Computed values

compound	symmetry	method	result
Hf$_{12}$TiN$_{7}$	R$\bar{3}$, no. 148	r²SCAN	N(E$_{F}$) with SOC 0.58 per eV per atom; E$_{coh}$ with spin-orbit coupling 6.84 eV per atom
WFe$_{4}$Pd	F$\bar{4}$3m, no. 216	r²SCAN	N(E$_{F}$) with SOC 0.71 per eV per atom
BaRh$_{6}$Bi$_{4}$	P$\bar{6}$m2, no. 187	r²SCAN	N(E$_{F}$) with SOC 0.52 per eV per atom
Sr6Sb2PSe	P21/c	r²SCAN+rVV10	N(E$_{F}$) with SOC 0.21 per eV per atom
SrLaIr$_{2}$Ge$_{4}$	Amm2, no. 38	r²SCAN	N(E$_{F}$) with SOC 0.46 per eV per atom
Pd$_{2}$RhTe$_{6}$	P$\bar{3}$1m, no. 162	r²SCAN+rVV10	N(E$_{F}$) with SOC 0.32 per eV per atom
Ba$_{3}$In$_{7}$Sn$_{4}$	C2/m, no. 12	r²SCAN	N(E$_{F}$) with SOC 0.37 per eV per atom
ScTa$_{2}$Pt$_{9}$	P4/mmm, no. 123	r²SCAN	N(E$_{F}$) with SOC 0.55 per eV per atom; E$_{coh}$ with spin-orbit coupling 6.25 eV per atom